Calculated properties

crystal	system	method	remark	ΔH(298 K) relative to separated reactants [kJ mol⁻¹]
the reactant complex of the gas-phase insertion TiF4 + SiHCl → Ti(SiHClF)F3	singlet	r2SCAN-D4//ωB97X-D3(BJ)	not checked against measurements	-54.5